First-principles data

Compound	Method	Remark	Result
Mn adatom on V(110)	RPBE	the same calculation in r2SCAN+rVV10 missed its lab check on barriers; the program warned about an electronic state; functionals disagree on its spin; the slab's magnetism may be an artefact	lowest-barrier direction's hop activation energy 0.199 eV
single Co adatom on Mo(110) with Cr in a quarter of its top layer	DFT-PBEsol	not checked against measurements; the program warned about an electronic state; functionals disagree on its spin; the added element's arrangement is assumed	lowest-barrier direction's hop activation energy 0.805 eV; E<sub>a</sub> (exchange mechanism, adatom with surface atom) 1.103 eV
single Pt adatom on W(110) with both in-plane lattice constants reduced by 3%	DFT-PBEsol	not checked against measurements	lowest-barrier direction's hop activation energy 0.663 eV
isolated Co adatom on Ta(110) under 1.5% biaxial tensile strain	RPBE	not checked against measurements; functionals disagree on its spin	lowest-barrier direction's hop activation energy 0.531 eV